MgZnO<sub>2</sub> (Pmc2<sub>1</sub>), Mo atom occupying a Zn lattice site (Mo<sub>Zn</sub>), chemically ordered alloy by r2SCAN (remark: the spin is unsure) → unpaired-spin count for q = +4 0.0, unpaired-spin count for q = +3 1, unpaired-spin count for q = +2 2, Mo local moment for q = +3 (PAW sphere) 0.83 Bohr magnetons, Mo local moment for q = +2 (PAW sphere) 1.65 Bohr magnetons
2H-MoSe<sub>2</sub>, Ce atom occupying a Mo lattice site (Ce<sub>Mo</sub>) by r²SCAN+rVV10 (remark: the spin is unsure) → unpaired-spin count for q = -1 1, unpaired-spin count for q = -2 0.0, Ce local moment for q = -1 (PAW sphere) 0.10 Bohr magnetons
rhombohedral perovskite LaAlO<sub>3</sub>, Ru interstitial defect (Ru<sub>i</sub>) by r2SCAN (remark: the spin is unsure; a lower state may be missing) → unpaired-spin count for q = 0 0.0, Ru local moment for q = +6 (PAW sphere) 0.77 Bohr magnetons, Ru local moment for q = +5 (PAW sphere) 0.56 Bohr magnetons, Ru local moment for q = +3 (PAW sphere) 1.98 Bohr magnetons, Ru local moment for q = +2 (PAW sphere) 1.49 Bohr magnetons, Ru local moment for q = +1 (PAW sphere) 0.84 Bohr magnetons
CuAu-I GaAlAs<sub>2</sub>, Ce atom occupying an Al lattice site (Ce<sub>Al</sub>), chemically ordered alloy by r2SCAN → unpaired-spin count for q = +1 0.0, unpaired-spin count for q = 0 1, Ce local moment for q = 0 (PAW sphere) 0.96 Bohr magnetons
MgZn<sub>3</sub>Se<sub>4</sub> (P-43m), Cr atom occupying a Mg lattice site (Cr<sub>Mg</sub>), chemically ordered alloy by r2SCAN → unpaired-spin count for q = +2 2, unpaired-spin count for q = +1 3, unpaired-spin count for q = 0 4, unpaired-spin count for q = -1 5, Cr local moment for q = +2 (PAW sphere) 2.39 Bohr magnetons, Cr local moment for q = +1 (PAW sphere) 2.88 Bohr magnetons
Zn4SeS3 (P-43m), P on S's site, an ordered alloy by r2SCAN (remark: the spin is unsure) → unpaired-spin count for q = 0 1, unpaired-spin count for q = -1 0.0
rutile MgF2 (P42/mnm), interstitial W by r2SCAN (remark: the spin is unsure; a lower state may be missing) → unpaired-spin count for q = +5 1, unpaired-spin count for q = +4 2, unpaired-spin count for q = +3 3, unpaired-spin count for q = +2 2, unpaired-spin count for q = +1 1, unpaired-spin count for q = 0 2